r²SCAN gives MnPdAs (space group #189) a K_0 of 119 GPa.